Computed values

PBEsol ΔSCF on r²SCAN+rVV10 geometries predicts that a Si atom (in C8H21N2Si; bonded to H and 2 N, and to N of the surface) of reacted SiH2(NEt2)2 (split into C8H21N2Si (on N and Si) and H (on Si)) on bare β-Si3N4(0001) (coverage 0.67 per nm²) (remark: its lab check passed, but had no case like this; the surface is metastable, as it has a lower form; other products may be lower) has a Si 2p3/2 binding energy (referenced to the vacuum level of the adsorbate-free surface, calibrated to one measured line) of 107.42 eV and a Si 2p3/2 relative binding energy (substrate line set to zero) of 0.69 eV.